Simulation summary

ordered ZrSe$_{1.5}$S$_{0.5}$, nanosheet, ε$_{biax}$ = -3% in plane
functional: MS2
electron affinity: 5.3 eV

GeSb$_2$Te$_4$, nanosheet
functional: DFT-LDA
remark: doubtful
electron affinity: 4.4 eV

TlBr, nanosheet, ε$_{biax}$ = +3.2% in plane
functional: DFT-LDA
electron affinity: 2.8 eV

MnPS$_3$, nanosheet
functional: HSEsol
remark: not the ground state
electron affinity: 4.5 eV

ZrTiSnSe$_6$, nanosheet
functional: LAK
electron affinity: 5.4 eV

Zn$_2$PBr, nanosheet, +1.5% uniaxial strain along the shortest lattice vector
functional: HSE06@PBE
remark: doubtful
electron affinity: 3.6 eV

WSSe, nanosheet
functional: DFT (PBEsol)
remark: doubtful
electron affinity: 3.3 eV

GeSc$_2$Te$_4$, nanosheet, +2.4% uniaxial strain along the shortest lattice vector
functional: HSE06 hybrid DFT
electron affinity: 4.2 eV

GeSe, nanosheet, in-plane uniaxial ε = +2%, ⊥ shortest lattice translation
functional: HSE06 hybrid DFT
electron affinity: 3.2 eV

HfNI, sheet, -2% biaxial strain in its plane
functional: optB88-vdW
electron affinity: 4.2 eV

WSeTe, nanosheet
functional: HSEsol
electron affinity: 3.5 eV

Nb$_4$SiTe$_4$, nanosheet
functional: PBE0@PBE
remark: doubtful: the step to a band edge, which was taken from another method's bands, may not hold here
electron affinity: 4.4 eV

Ga$_3$TeS$_2$, nanosheet, +3% in-plane uniaxial strain perpendicular to the shortest lattice vector, other dimensions fixed
functional: HSE06@PBE
electron affinity: 3.9 eV

GeS, nanosheet
functional: HSE06@PBE
electron affinity: 3.0 eV

PbSnO$_2$, nanosheet, +1.5% uniaxial strain along the shortest lattice vector
functional: HSE06 hybrid DFT
remark: doubtful
electron affinity: 3.0 eV

Ti2Cl3Br3, sheet, +2% biaxial strain in its plane
functional: PBE+rVV10L
remark: doubtful
electron affinity: 5.0 eV

InS, sheet, +1.6% uniaxial strain in its plane, at right angles to a shortest lattice vector, other dimensions held
functional: DFT (PBE)
electron affinity: 4.7 eV

Bi2Al2As3Br3, sheet
functional: r2SCAN+rVV10
remark: doubtful
electron affinity: 4.2 eV

SnHgSeTe, nanosheet
functional: DFT (PBE)
remark: doubtful
electron affinity: 4.5 eV

Hf4SSe7, sheet
functional: HSE06 hybrid DFT
electron affinity: 4.8 eV

GeSb$_2$Se$_2$Te$_2$, nanosheet, ε$_{biax}$ = +1.2% in plane
functional: r2SCAN meta-GGA
remark: doubtful: the k-points may have missed a band edge, or a crossing of bands
electron affinity: 4.0 eV

W2SSe3, sheet
functional: DFT (PBEsol)
remark: doubtful
electron affinity: 3.7 eV

MoSe2, sheet, +2.25% biaxial strain in its plane
functional: DFT-LDA
electron affinity: 4.5 eV

HfSSe, sheet, -0.8% uniaxial strain along a shortest lattice vector
functional: DFT (PBE)
electron affinity: 5.0 eV